bare (101̄0) facet of hexagonal wurtzite ZnO, surface Zn atom (bonded to 3 O, and to S of the adsorbate; 0.1 Å above the adsorbate-free surface's top heavy atom; Zn-O 1.91 to 2.01 Å, Zn-adsorbate S 2.43 Å) beside reacted H2S (split into SH (on Zn) and H (on O)), surface concentration Γ = 0.75 nm⁻² by r2SCAN ΔSCF on r2SCAN+rVV10 geometries (remark: its lab check passed, but had no case like this; other products may be lower) => core-level Zn 2p3/2 binding-energy shift (relative to the substrate's own line) 0.20 eV, initial-state part of the Zn 2p3/2 shift (relative to the substrate's own line) 0.20 eV, final-state (screening) part of the Zn 2p3/2 shift (relative to the substrate's own line) 0.00 eV